Simulation summary

Compound & Symmetry & Functional & Volume per atom [Å³/atom] \\
\hline
Pd8Ti & No. 139 & r2SCAN & 14.8 \\
CuPt2Sc & No. 123 & r2SCAN & 15.1 \\
Ge3Ir4SnY2 & No. 115 & r2SCAN & 18.4 \\
Li4O5Pa & No. 87 & r2SCAN & 10.2 \\